Simulation summary

r²SCAN gives BeCd₃Se₂Te₂ [Pmm2] an electron effective mass m* of 0.12 m_e. v2-sregTM gives XeC₂O₄F₂ [C2/m] (1 GPa) an electron effective mass m* of 2.17 m_e. r2SCAN+rVV10 predicts that ScHSSe [Cmc2₁] (biaxial ε∥ = +1%, (010) plane) has an electron effective mass m* of 1.04 m_e. LDA predicts that the copper scandium selenide CuScSe₂ [P3m1] has an electron effective mass m* of 0.64 m_e. TASK gives LaBi₂O₄Cl [P4/mmm] (biaxial ε∥ = +1%, (001) plane) an electron effective mass m* of 0.34 m_e. r²SCAN predicts that the yttrium zirconium sulfide Y₂Zr₂S₇ [Fd3̄m] has an electron effective mass m* of 0.44 m_e. r²SCAN gives orthorhombic Bi2Se3 [Pnma] an electron effective mass m* of 0.30 m_e. In experiments on Bi2Se3 (R-3m), the electron mass is 0.16 m_e (density-of-states, from transport, extrapolated to band edge). r2SCAN+D3(BJ) predicts that C₈H₁₆N₂O₈S₂ [P1̄] (-1% [001] uniaxial strain) (remark: doubtful) has an electron effective mass m* of 3.99 m_e. r²SCAN predicts that YTlSeTe [P-6m2] (remark: doubtful) has an electron effective mass m* of 0.42 m_e. r²SCAN predicts that C₄H₉NO₄Se [Pc] (1 GPa) has an electron effective mass m* of 2.60 m_e. rVV10 gives LaBiH2I4 [C2/m] an electron effective mass m* of 0.51 m_e. r2SCAN+D3(BJ) predicts that C2H6Hg [P21/c] (remark: doubtful) has an electron effective mass m* of 1.18 m_e. PBEsol predicts that RbMgAuTe2 [Cmme] (remark: doubtful) has an electron effective mass m* of 0.35 m_e. r2SCAN+rVV10 predicts that the lead scandium oxide Pb₂Sc₂O₅ [P4/mmm] (fixed Ba₂Sc₂O₅ cell) has an electron effective mass m* of 0.28 m_e. PBEsol predicts that alpha-UH₂O₄ (remark: doubtful) has an electron effective mass m* of 3.76 m_e. mTASK gives the hafnium vanadium tungsten oxide HfV₂WO₁₀ [P4] (remark: doubtful) an electron effective mass m* of 1.06 m_e. PBEsol predicts that CsPdO₆I [P312] has an electron effective mass m* of 1.75 m_e. PBEsol predicts that CsKH2Cl4 [I422] has an electron effective mass m* of 0.43 m_e. PBEsol gives the lanthanum yttrium lutetium oxide La₃Y₂LuO₉ [P3m1] an electron effective mass m* of 2.06 m_e. HSE06 gives MgScInSiO₆ [R3] an electron effective mass m* of 0.43 m_e. r2SCAN+D3(BJ) gives C₃H₃BrN₂S₃ [P2₁/m] (biaxial ε∥ = -1%, (001) plane) (remark: doubtful) an electron effective mass m* of 3.55 m_e. PBEsol gives BeCN2 [I-42d] (-0.75% biaxial strain in the (001) plane) an electron effective mass m* of 0.94 m_e. rVV10 predicts that beta-oxygen has an electron effective mass m* of 2.98 m_e. TASK predicts that C26H12S8 [P-1] (at 2 GPa) (remark: doubtful) has an electron effective mass m* of 1.90 m_e. LDA gives AgH₄WNS₄ [I4̄] an electron effective mass m* of 2.18 m_e. r2SCAN+D4 predicts that C₂H₆N₁₀O₂ [P1̄] (biaxially strained by +2% in the (001) plane, cell otherwise fixed) (remark: doubtful) has an electron effective mass m* of 4.36 m_e. PBEsol predicts that TiSi4C5 [R3m] has an electron effective mass m* of 0.52 m_e. r²SCAN gives Mg2Al2MnS6 [C2/m] an electron effective mass m* of 0.59 m_e. r2SCAN+D3(BJ) predicts that Al₂GeSe [I4̄2d] (biaxial ε∥ = -2.4%, (001) plane) has an electron effective mass m* of 0.33 m_e. LDA gives rhombohedral Se [R-3] (at 3 GPa) an electron effective mass m* of 0.27 m_e. r2SCAN+D3(BJ) gives C₆H₄ClNO₂ [P1̄] (3 GPa) (remark: doubtful: the cell isn't fully relaxed) an electron effective mass m* of 1.14 m_e. PBEsol gives 2H-barium nickel trioxide [P6₃/mmc] (biaxial ε∥ = -1%, (0001) plane) an electron effective mass m* of 1.23 m_e.